PBEsol ΔSCF on HSE06 geometries predicts that a Zr atom (bonded to 6 O at 1.96 to 2.17 Å; 2.6 Å from the defect's centre; 0.2 Å into the amorphous SiO2 from the SiO2/Hf0.5Zr0.5O2 interface nearest the channel's lower face) at an O vacancy (charge 0; 0.8 Å into the amorphous SiO2 from the SiO2/Hf0.5Zr0.5O2 interface nearest the channel's lower face) in a stack of Hf0.5Zr0.5O2/SiO2 on a (001)-oriented silicon substrate (remark: atoms' shifts narrowly missed their lab check; one small model of the interface; atoms move off their sites; without the defect, a final state kept from drawing electrons into an empty level; a final state kept from drawing electrons into an empty level) has a core-level Zr 3d binding-energy shift (relative to the same atom without the defect) of -0.02 eV, an initial-state part of the Zr 3d shift (relative to the same atom without the defect) of -0.01 eV and a final-state (screening) part of the Zr 3d shift (relative to the same atom without the defect) of -0.01 eV.
r2SCAN ΔSCF gives a zirconium–fluorine defect pair (Zr(Hf)–F(O)) in monoclinic hafnium oxide (charge +1, on the O site with 3 Hf at 2.04 to 2.14 Å, atom: Zr with 6 O at 2.04 to 2.22 Å and 1 F at 2.30 Å, part of the defect) (remark: such values missed their lab check, which had only other elements) a core-level Zr 3d binding-energy shift (relative to Zr on Hf's site at charge 0) of 0.44 eV, an initial-state part of the Zr 3d shift (relative to Zr on Hf's site at charge 0) of 0.41 eV and a final-state (screening) part of the Zr 3d shift (relative to Zr on Hf's site at charge 0) of 0.03 eV.
PBEsol ΔSCF on HSE06 geometries gives a Zr atom (bonded to 1 H at 1.81 Å and 5 O at 2.06 to 2.31 Å; bonded to the added H; 1.0 Å into the amorphous ZrO2 from the interface) at interstitial H (charge -1; 0.4 Å into the amorphous SiO2 from the interface) in a stack of amorphous ZrO2 on amorphous SiO2 (remark: atoms' shifts narrowly missed their lab check; one small model of the interface; includes a wider rearrangement of the stack) a core-level Zr 3d binding-energy shift (relative to the same atom without the defect) of -0.48 eV, an initial-state part of the Zr 3d shift (relative to the same atom without the defect) of -0.40 eV and a final-state (screening) part of the Zr 3d shift (relative to the same atom without the defect) of -0.08 eV.
PBEsol ΔSCF on r2SCAN geometries gives a Zr atom (bonded to 3 N at 2.21 to 2.26 Å and 1 O at 2.35 Å; 0.2 Å from the defect's centre; in the electrode's outer plane that the polarization points towards) at a Ti vacancy (in the electrode's outer plane that the polarization points towards) in a stack of orthorhombic Hf0.5Zr0.5O2 sandwiched between two TiN(111) electrodes (remark: atoms' shifts narrowly missed their lab check; one small model of the interface; atoms move off their sites; the stack's own moments are left out; without the defect, a final state screened by an electron from the metal, up to 1 eV under the poorly screened one) a core-level Zr 3d binding-energy shift (relative to the same atom without the defect) of -1.46 eV, an initial-state part of the Zr 3d shift (relative to the same atom without the defect) of -1.80 eV and a final-state (screening) part of the Zr 3d shift (relative to the same atom without the defect) of 0.34 eV.
r2SCAN ΔSCF gives an oxygen–zirconium defect pair (O(i)–Zr(La)) in A-lanthanum oxide (charge +1, on the O site with 6 La at 2.73 Å, atom: Zr with 6 O at 2.08 to 2.27 Å, part of the defect) (remark: such values missed their lab check, which had only other elements) a core-level Zr 3d binding-energy shift (relative to Zr on La's site at charge +1) of -0.04 eV, an initial-state part of the Zr 3d shift (relative to Zr on La's site at charge +1) of -0.08 eV and a final-state (screening) part of the Zr 3d shift (relative to Zr on La's site at charge +1) of 0.04 eV.
PBEsol ΔSCF on HSE06 geometries gives a Zr atom (bonded to 1 H at 2.01 Å and 7 O at 2.08 to 2.48 Å; bonded to the added H; 4.9 Å into the amorphous ZrO2 from the interface) at interstitial H (charge -1; 5.2 Å into the amorphous ZrO2 from the interface) in a stack of amorphous ZrO2 on amorphous Al2O3 (remark: atoms' shifts narrowly missed their lab check; one small model of the interface; includes a wider rearrangement of the stack) a core-level Zr 3d binding-energy shift (relative to the mean line inside the amorphous ZrO2 without the defect) of -0.45 eV, an initial-state part of the Zr 3d shift (relative to the mean line inside the amorphous ZrO2 without the defect) of -0.32 eV and a final-state (screening) part of the Zr 3d shift (relative to the mean line inside the amorphous ZrO2 without the defect) of -0.13 eV.